First-principles data

formula, symmetry, system, functional, work function [eV]
(110)-oriented MgPtAs surface, F-43m, 8.6 Å thick layer, r²SCAN+SOC, 4.2